First-principles data

We ran PBEsol on AgAl3Co [P3m1] and found that its a is 4.139 Å and its c is 5.094 Å. We ran LDA on the point defect Co_Ir (site 3 of 3) in Cr4Ir5V [P4/mmm] (x_Co = 10%) and found that its near-Fermi-level density of states (DOS, window half-width ≈ 0.4 eV) is 1.064 states/eV per atom. When a neutral Ni vacancy in NiCu6Zn [P4/mmm] (32-atom cell) is calculated with AM05, the near-Fermi-level density of states (DOS, window half-width ≈ 0.4 eV) is 0.378 states/eV per atom. We ran PBEsol on the (100) facet of Ba3LaO4 [I4/mmm] (13.4 Å thick film) and found that its E_vac − EF is 2.17 eV. We ran HSE06+D3(BJ) on the point defect I_S (site 1 of 3) in Pt4S3Se7Ti [P3m1] (substituted fraction x = 1/9) and found that its near-Fermi-level density of states (DOS, window half-width ≈ 0.4 eV) is 0.236 states/eV per atom. We ran PBEsol on the (010) facet of HfMoN2 [Pnma] (7.5 Å thick film) and found that its E_surf is 2.55 J m-2. When Os3RuSi2Ti2 [Pn-3m] is calculated with r²SCAN, the V/N is 13.5 A^3/atom. We ran vdW-DF-cx on the point defect As_Se (next to 1 Cu and 1 Nb) in Cu2KNbSe4 [Pm] (substituted fraction x = 1/16) (remark: doubtful: it includes the strain energy of another functional's geometry) and found that its substitution energy is 2.00 eV. When the (11-20) surface of TiCoAl2 [R3m] (5.7 Å film) is calculated with MACE-MPA-0 (machine-learned potential), the E_surf is 1.40 J m-2. We ran PBEsol+D3 on the neutral point defect V_Ag (next to 1 O and 1 S) in Ag2In2O3S [Pm] (32-atom cell, chemical potentials of the pure elements) (remark: doubtful: it includes the strain energy of another functional's geometry) and found that its defect formation enthalpy ΔHf is 0.59 eV. When the (100) facet of Cu5Ge [Cmmm] (7.3 Å thick film) is calculated with PBEsol, the E_surf is 1.57 J m-2. When the neutral point defect V_F in CrF6LiSr [P312] (cell size N_atoms = 27) is calculated with PBEsol, the total spin moment ms of the cell is 10 Bohr magnetons. We ran MACE-MPA-0 (machine-learned potential) on Zn2Al7 [P-31m] and found that its second-order elastic constant C44 is 22.73 GPa, its Hill-averaged Poisson ratio is 0.377, its polycrystalline longitudinal elastic wave velocity vl is 5.334 km/s, its polycrystalline shear wave velocity is 2.371 km/s and its Debye temperature ΘD from the average sound velocity is 314.3 K. We ran optB88-vdW on the neutral point defect Pd_Ir in IrPd3Pt4 [C2/m] (32-atom cell, chemical potentials of the pure elements) (remark: doubtful: it includes the strain energy of another functional's geometry) and found that its defect formation enthalpy ΔHf is -0.37 eV. When the point defect Ir_Rh in NbRhZr2 [P4/mmm] (substituted fraction x = 1/8) is calculated with r²SCAN, the near-Fermi-level density of states (DOS, window half-width ≈ 0.4 eV) is 0.941 states/eV per atom. We ran PBEsol on As6B4GaIn [Cm] (remark: doubtful: it relaxed to a cell whose proportions differ from the given one's by over 8%) and found that its V/N is 16.9 A^3/atom. When the (101) surface of Mg4Pd5Bi [P4/mmm] (9.5 Å film) is calculated with TM, the E_vac − EF is 3.83 eV. When Br3Ca3P [Pm-3m] is calculated with HSE06, the calculated max. energy gap near EF is 2.559 eV and the calculated energy gap between occupied and unoccupied states is 2.559 eV. We ran WC on the (100) facet of Nb4Pt [Fmmm] (5.2 Å thick film) and found that its calculated band gap Eg is 0.00 eV. When the (110) facet of MnSn4Te5 [I4] (6.9 Å thick film) is calculated with r²SCAN (remark: not the ground state), the CBM depth below vacuum is 3.52 eV. When the point defect S_N (site 1 of 4) in GeN2OSi [Pc] (substituted fraction x = 1/16) is calculated with PET-OMat-S (machine-learned potential), the substitution energy is 2.43 eV. We ran PBEsol on La2PoTe [P4/mmm] and found that its V/N is 33.8 A^3/atom. When the (10-11) facet of Au2Pd [R-3m] (8.6 Å thick film) is calculated with PET-OMat-S (machine-learned potential), the E_surf is 1.14 J m-2. We ran PBEsol on the (110) facet of IrPtW2 [P4/mmm] (7.7 Å thick film) and found that its E_surf is 3.40 J m-2. When Na6OTe2 [P-3m1] is calculated with r²SCAN, the formation energy per atom is -1.18 eV atom⁻¹. We ran DD-r²SCANH on AcBrO [P4/nmm] and found that its calculated max. energy gap near EF is 6.312 eV and its calculated energy gap between occupied and unoccupied states is 6.312 eV. We ran r²SCAN on the (110) surface of HfZr5In4 [P4/mmm] (6.6 Å film) and found that its near-Fermi-level density of states (DOS, window half-width ≈ 0.2 eV) is 1.119 states/eV per atom. When GeSc4SiZn6 [Fmm2] is calculated with PET-MAD-S 1.6 (machine-learned potential), the highest Gamma-point phonon wavenumber of the calculated cell is 318.6 cm-1. When the (110) facet of Fe2NiPt3 [P4/mmm] (7.6 Å thick film) is calculated with HISS (remark: doubtful: the run may have ended in a false, metastable or unconverged electronic or spin state), the magnetization M is 1.50 Bohr magnetons per atom. When CGe2Si7 [Cm] is calculated with HSE06, the near-Fermi-level density of states (DOS, window half-width ≈ 0.4 eV) is 0.025 states/eV per atom. We ran MACE-MPA-0 (machine-learned potential) on a neutral As vacancy (site 2 of 3) in InGa7P2As6 [Cmm2] (32-atom cell, from the pure elements) and found that its defect formation enthalpy ΔHf is 2.14 eV. When the (11-20) facet of Al5Ni [P-3m1] (8.4 Å thick film) is calculated with r²SCAN, the mean NN distance is 2.558 Å, the z_max − z_min of the slab's atomic positions is 6.972 Å and the smallest interatomic separation is 2.310 Å.